First-principles data

We ran PBE on ordered Ba0.5Sr0.5ZrO3 [I-42m, no. 121] and found that its mean electron mass is 0.67 electron masses.
When ordered BiBr0.5I2.5 [Cm, no. 8] is calculated with LDA+SOC, the mean electron mass is 0.30 electron masses.
When a two-dimensional structure of alpha-MgCl2 (2-layer-thick film) is calculated with PBE+D3(BJ), the mean electron mass is 0.38 electron masses.
When a two-dimensional structure of Bi3SbSe3Te3 [Cm, no. 8] (1-layer slab) is calculated with PBE+D3(BJ), the mean electron mass is 0.10 electron masses.
We ran LDA on ordered Mg0.5Zn0.5SiO3 [I222, no. 23] and found that its mean electron mass is 0.49 electron masses.
When a sheet of NbSeSBr2 [C2/m] (2 layers) is calculated with PBE+D3(BJ), the mean electron mass is 1.20 electron masses.
When the platinum zinc oxide PtZnO2 [P4/nmm, no. 129] is calculated with LDA (remark: doubtful), the mean electron mass is 0.19 electron masses.
We ran r2SCAN on SrCaHfGeO6 [F-43m, no. 216] and found that its mean electron mass is 0.89 electron masses.
When Ba2HfZrSO5 [Imma, no. 74] is calculated with LDA, the mean electron mass is 0.50 electron masses.
When YInGaAlN4 [Cm, no. 8] is calculated with PBEsol, the mean electron mass is 0.19 electron masses.
When the titanium oxide TiO2 [P6_222, no. 180] is calculated with PBE, the mean electron mass is 1.19 electron masses. Experimentally, TiO2 (anatase, I41/amd) has an electron mass of 1 m_e (single crystal).
We ran r2SCAN on GaScSb2SeTe5 [Pm] and found that its mean electron mass is 0.42 electron masses.